Simulation summary

Within r2SCAN meta-GGA, CoSbP [P21/c] is found to have a 3d-projected electron count per Co site in the occupied bands of 8.0, a band center ε_3d − E<sub>VBM</sub> of occupied Co states of -2.24 eV, a 5s-projected electron count per Sb site in the occupied bands of 1.7, a band center ε_5s − E<sub>VBM</sub> of occupied Sb states of -9.43 eV, a 5p-projected electron count per Sb site in the occupied bands of 3.2 and a band center ε_5p − E<sub>VBM</sub> of occupied Sb states of -3.72 eV.
Within r2SCAN meta-GGA, Ba3PuO6 [P21/c] is found to have a total magnetic moment per atom of 0.0 μ_B/atom.
Within r²SCAN+rVV10, Pb5InBr11 [C2/m] is found to have a mean Bader basin volume V<sub>Bader</sub> of Pb of 25.0 Å³, a mean Bader basin volume V<sub>Bader</sub> of In of 35.6 Å³ and a mean Bader basin volume V<sub>Bader</sub> of Br of 36.3 Å³.
Within r2SCAN meta-GGA, Y<sub>2</sub>MgSn [P4/mmm, No. 123] is found to have a ρλ along the worst axis of 28.3 ×10⁻¹⁶ Ω m².
Within r2SCAN meta-GGA, Cu2ZrGa [Fm-3m] is found to have a reflectance (λ = 450 nm) of 47 %, a reflectance (λ = 550 nm) of 44 %, a reflectance (λ = 633 nm) of 48 % and a reflectance (λ = 650 nm) of 48 %.
La<sub>5</sub>AuS<sub>4</sub> [C2/m, No. 12] was studied in r²SCAN+rVV10, where its calculated band gap equals 0.0 eV.
Within r²SCAN+rVV10, K2SbBr5 [C2] is found to have a cell volume per atom of 40 A^3/atom.
Ag4Au4In [I4/mmm] was studied in r2SCAN meta-GGA, where its real part of the dielectric constant at a wavelength of 633 nm equals -16 and its imaginary permittivity ε″ at 633 nm equals 5.0.